Computed values

cubic LaCoO₃ (space group Pm-3m, #221) by DFT (PBEsol) => D(E) averaged from about 0.2 eV below to about 0.2 eV above E_F 0.847 states/eV per atom, spin polarisation in the vicinity of the Fermi level -80.56 %
Co1 Nb1 Sn1 (space group P-62m, #189) by r2SCAN meta-GGA => D(E) averaged from about 0.2 eV below to about 0.2 eV above E_F 0.749 states/eV per atom
Hf₂InC MAX phase, -1% uniaxial deformation along [1-100] by vdW-DF2 => D(E) averaged from about 0.2 eV below to about 0.2 eV above E_F 0.254 states/eV per atom
Nb6MoPd (space group I4/mmm) by vdW-DF-cx => D(E) averaged from about 0.2 eV below to about 0.2 eV above E_F 0.802 states/eV per atom
Mn1 S8 Ti1 (space group P422, #89) by r2SCAN+rVV10 => D(E) averaged from about 0.2 eV below to about 0.2 eV above E_F 0.242 states/eV per atom
Hf2CN (space group C2/m) by DFT-LDA => D(E) averaged from about 0.2 eV below to about 0.2 eV above E_F 0.222 states/eV per atom
Ag2 Cu1 Mn3 (space group Pm, #6) by DFT (PBEsol) => D(E) averaged from about 0.2 eV below to about 0.2 eV above E_F 0.561 states/eV per atom, spin polarisation in the vicinity of the Fermi level 22.74 %, highest spin moment of any atom 3.569 Bohr magnetons
Ge4 V1 W1 (space group C2/m, #12), (100) biaxial strain, ε_∥ = -2.4%, ε_⊥ = 0 by r2SCAN meta-GGA => D(E) averaged from about 0.2 eV below to about 0.2 eV above E_F 0.338 states/eV per atom, E(ε) − E(0) 24.21 meV/atom, half-trace of the in-plane stress tensor (compression negative) -11.23 GPa
Co1 Cu1 W1 (space group I4mm, #107), with the lattice vectors of WRuCu by r2SCAN+rVV10 => D(E) averaged from about 0.2 eV below to about 0.2 eV above E_F 0.667 states/eV per atom, Fermi velocity averaged over the Fermi surface 1.586 10⁵ m/s
rock-salt CdTe, biaxially strained by -0.75% in the (111) plane by vdW-DF3-opt2 => D(E) averaged from about 0.2 eV below to about 0.2 eV above E_F 0.487 states/eV per atom, Fermi velocity averaged over the Fermi surface 5.601 10⁵ m/s, E(ε) − E(0) 0.810 meV/atom, half-trace of the in-plane stress tensor (compression negative) -0.543 GPa
Co1 Ni4 Sr1 (space group P-6m2, #187) by r2SCAN meta-GGA => D(E) averaged from about 0.2 eV below to about 0.2 eV above E_F 1.095 states/eV per atom, spin polarisation in the vicinity of the Fermi level -77.13 %, highest spin moment of any atom 1.979 Bohr magnetons
Fe4 Ga1 Sc1 (space group F-43m, #216), ferromagnetic alignment by HSE06 hybrid DFT => D(E) averaged from about 0.2 eV below to about 0.2 eV above E_F 0.317 states/eV per atom, spin polarisation in the vicinity of the Fermi level -3.34 %, highest spin moment of any atom 2.849 Bohr magnetons
Cr2 Mg1 O6 Ta1 (space group R3, #146), with the lattice vectors of MgV₂TaO₆ by r2SCAN meta-GGA => D(E) averaged from about 0.2 eV below to about 0.2 eV above E_F 0.343 states/eV per atom, spin polarisation in the vicinity of the Fermi level 99.97 %, highest spin moment of any atom 3.469 Bohr magnetons
Nb2TaSiGe5 (space group C2), +1.2% biaxial strain in the (001) plane by r2SCAN meta-GGA => D(E) averaged from about 0.2 eV below to about 0.2 eV above E_F 0.355 states/eV per atom, E(ε) − E(0) 4.886 meV/atom, half-trace of the in-plane stress tensor (compression negative) 4.029 GPa
Ag6 Ca1 Ge2 (space group P4/mmm, #123), biaxially strained by -2% in the (001) plane by HSE12s => D(E) averaged from about 0.2 eV below to about 0.2 eV above E_F 0.263 states/eV per atom, half-trace of the in-plane stress tensor (compression negative) -1.664 GPa
C4 Si1 Sn5 (space group Cm, #8), at 16 GPa by LAK => D(E) averaged from about 0.2 eV below to about 0.2 eV above E_F 0.288 states/eV per atom
Ba4PtAg (space group C2/m) by HSE06 hybrid DFT => D(E) averaged from about 0.2 eV below to about 0.2 eV above E_F 0.679 states/eV per atom
BaCuSO (space group Pmmm), -0.75% uniaxial strain along [001] by HSE03+SOC => D(E) averaged from about 0.2 eV below to about 0.2 eV above E_F 0.237 states/eV per atom, Fermi velocity averaged over the Fermi surface 6.410 10⁵ m/s, E(ε) − E(0) 0.191 meV/atom, σ (uniaxial, tension positive) -0.350 GPa
Mg4 Pd1 Rh1 (space group Cmmm, #65) by DFT-LDA => D(E) averaged from about 0.2 eV below to about 0.2 eV above E_F 0.411 states/eV per atom
Ag (space group Im-3m, #229) by r2SCAN-L => D(E) averaged from about 0.2 eV below to about 0.2 eV above E_F 0.281 states/eV per atom, Fermi velocity averaged over the Fermi surface 14.03 10⁵ m/s
IrRe3 (space group Pm-3m) by HSE12s (remark: doubtful) => D(E) averaged from about 0.2 eV below to about 0.2 eV above E_F 0.539 states/eV per atom, Fermi velocity averaged over the Fermi surface 7.593 10⁵ m/s
Ru1 W1 (space group Pm-3m, #221), with the lattice vectors of TiRu by DFT (PBEsol) => D(E) averaged from about 0.2 eV below to about 0.2 eV above E_F 1.768 states/eV per atom, Fermi velocity averaged over the Fermi surface 3.680 10⁵ m/s, spin polarisation in the vicinity of the Fermi level 11.04 %, elastic modulus C11 33.94 GPa, elastic modulus C12 565.3 GPa, elastic modulus C44 119.7 GPa
Sc6In2CN (space group P4/mmm) by DFT (PBEsol) => D(E) averaged from about 0.2 eV below to about 0.2 eV above E_F 0.377 states/eV per atom, Voigt–Reuss–Hill shear modulus 88.81 GPa, Young's modulus E in the Hill approximation 209.9 GPa, elastic modulus C11 232.2 GPa, elastic modulus C12 48.50 GPa, elastic modulus C13 48.42 GPa
Mg6Ir2Ag (space group P-3m1) by DFT (PBEsol) => D(E) averaged from about 0.2 eV below to about 0.2 eV above E_F 0.424 states/eV per atom